Simulation summary

compound  symmetry  system  theory  result
Ba₂Ir₅B₄  Fmmm, #69  -  PBEsol  ωln 25.1 meV; London penetration depth λL in the clean limit 75 nm; coherence length ξ of the defect-free superconductor 128 nm; Fermi-surface variation of the superconducting energy gap Δ 85 %; λ × mean-squared phonon energy 873 meV²
ScRh6Ge4  P-6m2  (30-31) surface  r2SCAN  γ_surf 1.7 J m-2
antimony(III) sulfide(201) surface  Pnma, #62  -  r2SCAN+rVV10  γ_surf 0.3 J m-2
NiCO3  R-3c  -  B3LYP  theoretical bandgap 5.1 eV